First-principles data

Q: What does r²SCAN on r²SCAN+rVV10 geometries give for a surface Ta atom (bonded to 10 Ta, and to Si of the adsorbate; level with the adsorbate-free surface's top heavy atom) beside the adsorbed product of the step SiH4 → SiH3* + H* on clean Ta(110) (0.81 nm⁻² coverage) (remark: the product may have lower forms)?
A: The Q_Bader of Ta (ground state) is 0.09 e and the Ta Bader charge (core-hole state, incl. hole charge) is -0.66 e.